Calculations on molybdenum diarsenide in #12 (input structure in space group C2/m) with r²SCAN yield a shortest distance from Mo to another atom of 2.578 Å.